DFT results

1. Ag2 Se1 Si1 Te2 (No. 36): r2SCAN+rVV10 theoretical density 5.74 g/cm^3, E$_{compound}$ − E$_{competing}$ phases 69 meV per atom, crystal binding energy relative to isolated atoms 3.26 eV/atom
2. Be1 Li1 Sb1 (No. 216): DFT (r2SCAN) theoretical density 4.50 g/cm^3, E$_{compound}$ − E$_{competing}$ phases -8 meV per atom, crystal binding energy relative to isolated atoms 2.98 eV/atom
3. Ga1 Mg1 Rh2 (No. 123): DFT (r2SCAN) theoretical density 8.86 g/cm^3, E$_{compound}$ − E$_{competing}$ phases 19 meV per atom, crystal binding energy relative to isolated atoms 4.57 eV/atom, electronic DOS g(E$_F$) 0.27 per eV per atom
4. Nb6 P3 Rb2 S6 (No. 189): DFT (r2SCAN) theoretical density 4.89 g/cm^3, E$_{compound}$ − E$_{competing}$ phases 16 meV per atom, crystal binding energy relative to isolated atoms 5.30 eV/atom, electronic DOS g(E$_F$) 0.17 per eV per atom
5. Mg14 Si1 Te16 (No. 35): r2SCAN+rVV10 theoretical density 3.86 g/cm^3, E$_{compound}$ − E$_{competing}$ phases 37 meV per atom, crystal binding energy relative to isolated atoms 3.16 eV/atom
6. Ca1 H2 O4 Sr1 (No. 10): DFT (r2SCAN) theoretical density 3.17 g/cm^3, E$_{compound}$ − E$_{competing}$ phases 27 meV per atom, crystal binding energy relative to isolated atoms 4.51 eV/atom
7. F6 Nb3 S6 Si2 (No. 8): vdW-DF3-opt2 theoretical density 3.42 g/cm^3, E$_{compound}$ − E$_{competing}$ phases 57 meV per atom, electronic DOS g(E$_F$) 0.27 per eV per atom
8. Ni1 Pt2 Te3 (No. 12): DFT (r2SCAN) theoretical density 9.72 g/cm^3, E$_{compound}$ − E$_{competing}$ phases 136 meV per atom, crystal binding energy relative to isolated atoms 4.02 eV/atom, electronic DOS g(E$_F$) 0.56 per eV per atom
9. Ga4BiAs3 (P-43m): r2SCAN+rVV10 theoretical density 6.02 g/cm^3, E$_{compound}$ − E$_{competing}$ phases 57 meV per atom, crystal binding energy relative to isolated atoms 3.26 eV/atom, electronic DOS g(E$_F$) 0.00 per eV per atom
10. Fe4 Ge4 Mo1 (No. 87): DFT (r2SCAN) theoretical density 7.54 g/cm^3, E$_{compound}$ − E$_{competing}$ phases 184 meV per atom, crystal binding energy relative to isolated atoms 4.33 eV/atom, electronic DOS g(E$_F$) 0.41 per eV per atom
11. Ba1 Na2 O2 (No. 164): DFT (r2SCAN) theoretical density 4.25 g/cm^3, E$_{compound}$ − E$_{competing}$ phases 4 meV per atom, crystal binding energy relative to isolated atoms 3.89 eV/atom
12. Hf3 Mg1 N4 (No. 221): DFT (r2SCAN) theoretical density 11.33 g/cm^3, E$_{compound}$ − E$_{competing}$ phases -18 meV per atom, crystal binding energy relative to isolated atoms 6.82 eV/atom, electronic DOS g(E$_F$) 0.14 per eV per atom
13. ordered TiGe$_{0.125}$Si$_{0.875}$ (No. 6): DFT (r2SCAN) theoretical density 4.55 g/cm^3, E$_{compound}$ − E$_{competing}$ phases 8 meV per atom, crystal binding energy relative to isolated atoms 5.40 eV/atom, electronic DOS g(E$_F$) 0.24 per eV per atom
14. Cs1 Sb1 Se2 (No. 2): r2SCAN+rVV10 theoretical density 4.83 g/cm^3, E$_{compound}$ − E$_{competing}$ phases -17 meV per atom, crystal binding energy relative to isolated atoms 3.09 eV/atom [lab value: Cs1 Sb1 Se2 (P21/c): density = 4.92 g/cm³ (direct density measurement)]
15. Ga1 Mg2 O6 Sb1 (No. 146): r2SCAN+rVV10 theoretical density 5.42 g/cm^3, E$_{compound}$ − E$_{competing}$ phases 28 meV per atom, crystal binding energy relative to isolated atoms 5.01 eV/atom
16. Li1 O6 Pb1 Ta1 Zn1 (No. 146): r2SCAN+rVV10 theoretical density 8.13 g/cm^3, E$_{compound}$ − E$_{competing}$ phases 43 meV per atom, crystal binding energy relative to isolated atoms 5.24 eV/atom
17. Dy1 O6 Tm3 (No. 146): DFT (r2SCAN) theoretical density 9.16 g/cm^3, E$_{compound}$ − E$_{competing}$ phases 49 meV per atom
18. Zr3WReOsSi3 (Pm): DFT (r2SCAN) theoretical density 10.50 g/cm^3, crystal binding energy relative to isolated atoms 6.86 eV/atom, electronic DOS g(E$_F$) 0.278 per eV per atom
19. F2 Hf1 O2 Rb2 (No. 139): DFT (r2SCAN) theoretical density 5.73 g/cm^3, E$_{compound}$ − E$_{competing}$ phases 40 meV per atom, crystal binding energy relative to isolated atoms 5.42 eV/atom
20. F12 Hg1 Li2 Sn2 (No. 149): r2SCAN+rVV10 theoretical density 5.39 g/cm^3, E$_{compound}$ − E$_{competing}$ phases 3 meV per atom, crystal binding energy relative to isolated atoms 3.97 eV/atom
21. Al12 Ca1 O19 (No. 194): DFT (r2SCAN) theoretical density 3.79 g/cm^3, E$_{compound}$ − E$_{competing}$ phases 3 meV per atom, crystal binding energy relative to isolated atoms 6.41 eV/atom [lab value: density = 3.79 g/cm³ (hibonite, magnetoplumbite type, theoretical density)]
22. MoO3 (R3): r2SCAN+U theoretical density 3.46 g/cm^3, E$_{compound}$ − E$_{competing}$ phases 28 meV per atom [lab value: MoO3 (orthorhombic, Pnma): density = 4.6 g/cm³]
23. La3 N1 O7 (No. 2): DFT (r2SCAN) theoretical density 4.95 g/cm^3, E$_{compound}$ − E$_{competing}$ phases 8 meV per atom, crystal binding energy relative to isolated atoms 5.98 eV/atom
24. B3 W2 (No. 194): DFT (r2SCAN) theoretical density 12.92 g/cm^3, E$_{compound}$ − E$_{competing}$ phases 206 meV per atom, crystal binding energy relative to isolated atoms 7.07 eV/atom, electronic DOS g(E$_F$) 0.42 per eV per atom